DFT results

At the PBEsol level, Ta<sub>2</sub>SrBa<sub>3</sub>S<sub>9</sub> (P-3m1, #164) shows a heat of formation of -1.60 eV/atom.
According to HSE06, GaInLi<sub>2</sub>Se<sub>4</sub> (I-4, #82) (at 6 GPa) has a calculated minimum direct energy gap of 3.208 eV.
At the PET-MAD-S 1.6 (machine-learned potential) level, W<sub>2</sub>InYO<sub>8</sub> (P-3m1, #164) shows a C<sub>44</sub> of 8.78 GPa, a Poisson's ratio (Hill) of 0.347, a longitudinal sound speed in the polycrystalline material of 3.265 km s⁻¹, a transverse elastic wave velocity in the polycrystal of 1.580 km s⁻¹ and a Debye temperature Θ<sub>D</sub> from the average sound velocity of 197.0 K.
According to SevenNet-l3i5 (machine-learned potential), Pt<sub>3</sub>CaB<sub>2</sub> (P6/mmm, #191) has a compression modulus of 176 GPa.